DFT results

- intergranular diffusion of Th along the Σ5 (001) twist grain boundary of fcc Ir: r²SCAN (remark: this method missed its lab check) E(substitutional Th) − E(most stable Th state there) 1.42 eV, energy of the Th–vacancy complex on Ir sites above the most stable Th configuration there 0.00 eV